AlInN2 (Pmc2_1) / r²SCAN / band gap pressure coefficient: 26.4 meV/GPa / theoretical bandgap volume deformation potential α_V: -4.55 eV / theoretical direct band gap deformation potential ∂E_g,dir/∂ln V: -4.55 eV / bulk modulus: 173 GPa
C30H34N8O8 (P-1) / r2SCAN+rVV10 / ΔE_f: -0.24 eV/atom
CuPd4Ti5 (Pmmm) / r²SCAN / ΔE_f: -0.45 eV/atom
AuRh2NiSc4 (R-3m) / r²SCAN / ε_1 at 633 nm: -3.5 / imaginary part of the dielectric constant at a wavelength of 633 nm: 8.0
MoRh4Pt3 (I4/mmm) / r²SCAN / ΔE_f: -0.19 eV/atom
VCu2Ba2F12 (P-1) / HSE / theoretical E_g: 3.24 eV
Sc3Y2Si4 (Pnma) / r²SCAN / average Bader volume per Y atom: 16.5 Å³ / average Bader volume per Sc atom: 11.8 Å³ / average Bader volume per Si atom: 28.7 Å³
PdMg3Ba (Pm-3m) / r²SCAN / on-site magnetic moment m_Ba: 0.14 Bohr magnetons / on-site magnetic moment m_Pd: 0.08 Bohr magnetons
Al2AuMn (P4/mmm) / r²SCAN / ΔE_f: -0.30 eV/atom
Nb4PTe4 (Pbam) / r2SCAN+rVV10 / electronic DOS at the Fermi energy: 0.30 per eV per atom
Bi2La3Te (Immm) / r2SCAN+rVV10 (remark: metallic, and in good metals electrons carry most of the heat) / Wiedemann–Franz estimate of the electron thermal conductivity in r2SCAN at 300 K: 27 W/mK / Pugh ratio (K/G): 1.81 / compressional wave velocity: 3.59 km/s / transverse sound velocity: 2.02 km/s / v_m: 2.25 km/s / Θ_D: 204 K / lower limit of lattice thermal conductivity: 0.39 W/mK
SnFe3Zr2 (P6_3/mmc) / r²SCAN / hyperbolic window width: 0.00 eV / ⟨ε_2^inter⟩ (800–2500 nm): 41
CoCdCaF6 (P-31c) / r2SCAN+U / formation energy relative to the convex hull: 71 meV/atom / D_calc: 4.35 g cm⁻³
ScPt (Cmcm) / r²SCAN / DOS(E_F) (with SOC): 0.72 per eV per atom / E_coh with spin-orbit coupling: 5.83 eV/atom
RhGd2LiO6 (P2_1/c) / r²SCAN / on-site magnetic moment m_Gd: 6.84 Bohr magnetons / on-site magnetic moment m_Rh: -0.88 Bohr magnetons
Zn2Ag3Ca3 (Cmcm) / r²SCAN / σ_abs/V for a small spherical nanoparticle in water at λ = 400–700 nm: 29 μm²/μm³ / σ_abs/V for a small spherical nanoparticle in water at λ = 700–1350 nm: 3.7 μm²/μm³
MoTa7 (Pmmm) / r²SCAN / average Ta Bader charge: 0.09 e / average Mo Bader charge: -0.65 e
MgAl7 (Fm-3m) / r²SCAN / electronic DOS at the Fermi energy: 0.30 per eV per atom
C15H15BF4N2 (P21) / r2SCAN+rVV10 / average C Bader charge: 0.11 e / average H Bader charge: 0.11 e / average B Bader charge: 2.51 e / average N Bader charge: -1.23 e / average F Bader charge: -0.87 e
Ca6MnN5 (P63/mcm) / r²SCAN / Pugh ratio (K/G): 1.99 / compressional wave velocity: 6.85 km/s / transverse sound velocity: 3.76 km/s / v_m: 4.19 km/s / Θ_D: 485 K / lower limit of lattice thermal conductivity: 1.2 W/mK
Mn3Ti3SiAs2 (P-62m) / r²SCAN / electronic DOS at the Fermi energy: 0.46 per eV per atom
VZrGe (P4/nmm) / r²SCAN / ΔE_f: -0.76 eV/atom
BaGeTe2 (C2/c) / r2SCAN+rVV10 shifted to the HSE06 gap / theoretical energy difference ΔE (absorption onset minus band gap): 0.22 eV / photon energy hν at the 10 per micron onset of direct absorption: 2.44 eV / direct absorption coefficient at 589 nm: 0.00 per μm / ideal solar cell efficiency for a 0.5 μm thick absorber with direct absorption only: 16.0 %
PuBi2Na3S6 (C2/m) / r²SCAN / atomic volume: 23.9 Å^3/atom